Sr$_2$CaZn in P4/mmm, #123 by r2SCAN => mean Bader charge (Sr) 1.08 e, mean Bader charge (Ca) -0.47 e, mean Bader charge (Zn) -1.70 e
Ga2Al2Sn in I4/mmm by r2SCAN => mean Bader charge (Ga) -1.27 e, mean Bader charge (Al) 1.13 e, mean Bader charge (Sn) 0.27 e
Nb$_3$CoB$_7$ in Cmcm, #63 by r2SCAN => mean Bader charge (Nb) 1.44 e, mean Bader charge (Co) 0.21 e, mean Bader charge (B) -0.65 e
MnPd6Au in P4/mmm by r2SCAN => mean Bader charge (Mn) 0.99 e, mean Bader charge (Pd) -0.14 e, mean Bader charge (Au) -0.17 e
TlAgHgF$_6$ in P4$_2$nm, #102 by r2SCAN => mean Bader charge (Tl) 1.93 e, mean Bader charge (Ag) 0.85 e, mean Bader charge (Hg) 1.37 e, mean Bader charge (F) -0.69 e
C$_{12}$H$_{12}$F$_8$I$_2$N$_2$ in P2$_1$/c, #14 by r2SCAN+rVV10 => mean Bader charge (C) 0.59 e, mean Bader charge (H) 0.04 e, mean Bader charge (N) -1.34 e, mean Bader charge (I) 0.23 e, mean Bader charge (F) -0.67 e
CsCl-type GdAg by r2SCAN => mean Bader charge (Gd) 1.40 e, mean Bader charge (Ag) -1.40 e
Y$_2$CuGa$_2$Ge in P$\bar{6}$m2, #187 by r2SCAN => mean Bader charge (Y) 1.71 e, mean Bader charge (Cu) -0.64 e, mean Bader charge (Ga) -0.80 e, mean Bader charge (Ge) -1.19 e
Ba2Zn4Ga3Sn in P-4m2 by r2SCAN => mean Bader charge (Ba) 1.21 e, mean Bader charge (Zn) -0.21 e, mean Bader charge (Ga) -0.41 e, mean Bader charge (Sn) -0.36 e
Rb$_6$AuI$_2$Br$_3$ in C2/m, #12 by r2SCAN+rVV10 => mean Bader charge (Rb) 0.82 e, mean Bader charge (Au) -0.80 e, mean Bader charge (I) -0.81 e, mean Bader charge (Br) -0.84 e
FrCaAlF6 in Imma by r2SCAN => mean Bader charge (Fr) 0.95 e, mean Bader charge (Ca) 1.69 e, mean Bader charge (Al) 2.64 e, mean Bader charge (F) -0.88 e
ScInCl4 in Pbcn by r2SCAN+rVV10 => mean Bader charge (Sc) 2.00 e, mean Bader charge (In) 0.85 e, mean Bader charge (Cl) -0.71 e
Cs$_2$LiBiBr$_6$ in Fm$\bar{3}$m, #225 by r2SCAN+rVV10 => mean Bader charge (Cs) 0.87 e, mean Bader charge (Li) 0.91 e, mean Bader charge (Bi) 1.54 e, mean Bader charge (Br) -0.70 e
C$_{10}$H$_{13}$NO$_3$ in P$\bar{1}$, #2 by r2SCAN+rVV10 => mean Bader charge (C) 0.07 e, mean Bader charge (H) 0.25 e, mean Bader charge (O) -1.08 e, mean Bader charge (N) -0.74 e
Rh$_2$InSn in P4/mmm, #123 by r2SCAN => mean Bader charge (Rh) -0.67 e, mean Bader charge (In) 0.72 e, mean Bader charge (Sn) 0.62 e
Th$_2$CoNi in P2$_1$/m, #11 by r2SCAN => mean Bader charge (Th) 1.25 e, mean Bader charge (Co) -1.27 e, mean Bader charge (Ni) -1.22 e
NiCu$_3$ in Cmmm, #65 by r2SCAN => mean Bader charge (Ni) -0.05 e, mean Bader charge (Cu) 0.02 e
MnAlO$_3$ in P$\bar{1}$, #2 by r2SCAN+U => mean Bader charge (Mn) 1.83 e, mean Bader charge (Al) 2.59 e, mean Bader charge (O) -1.47 e
CsMn$_2$O$_4$ in Pmmn, #59 by r2SCAN+U => mean Bader charge (Cs) 0.88 e, mean Bader charge (Mn) 1.90 e, mean Bader charge (O) -1.17 e
Ti4AlGeC2 in P-6m2 by r2SCAN => mean Bader charge (Ti) 1.49 e, mean Bader charge (Al) -0.83 e, mean Bader charge (Ge) -1.02 e, mean Bader charge (C) -2.05 e
Cd2ZnTe2Se in Cmc21 by r2SCAN+rVV10 => mean Bader charge (Cd) 0.66 e, mean Bader charge (Zn) 0.73 e, mean Bader charge (Te) -0.62 e, mean Bader charge (Se) -0.81 e
MgHfF6 in R-3 by r2SCAN => mean Bader charge (Mg) 1.81 e, mean Bader charge (Hf) 2.95 e, mean Bader charge (F) -0.79 e
PbNiUO6 in P312 by r2SCAN+U => mean Bader charge (Pb) 2.21 e, mean Bader charge (Ni) 1.35 e, mean Bader charge (U) 3.01 e, mean Bader charge (O) -1.10 e
C$_{10}$H$_8$Br$_2$Cl$_2$N$_2$Pt in P$\bar{1}$, #2 by r2SCAN+rVV10 => mean Bader charge (N) -1.26 e, mean Bader charge (H) 0.12 e, mean Bader charge (Pt) 0.74 e, mean Bader charge (C) 0.19 e, mean Bader charge (Br) -0.04 e, mean Bader charge (Cl) -0.53 e